According to r²SCAN ΔSCF on r²SCAN+rVV10 geometries, a surface Al atom (bonded to 3 O, and to Cl of the adsorbate; 0.5 Å above the adsorbate-free surface's top heavy atom) beside reacted GeCl4 (split into Cl3Ge (on Al and O) and Cl (on Al)) on pristine α-Al$_2$O$_3$(0001) (adsorbed at a surface density of 0.73 × 10¹⁴ per cm²) (remark: its lab check passed, but had no case like this; its calibration, in a metal, may not carry over; other products may be lower) has an Al 2p3/2 BE (vs. E$_{vac}$ of the adsorbate-free surface, one-point calibration to experiment) of 77.85 eV.